1. clean Ti(0001), Cl atom (bonded to 3 Ti of the surface) of the adsorbed product of the step WCl5 → WCl4* + Cl*, coverage = 0.84/nm2: r2SCAN+rVV10 (remark: the product may have lower forms) shortest bond length Cl-Ti (to the surface) 2.50 Å, longest bond length Cl-Ti (to the surface) 2.51 Å, height above the adsorbate-free surface's top heavy atom 1.8 Å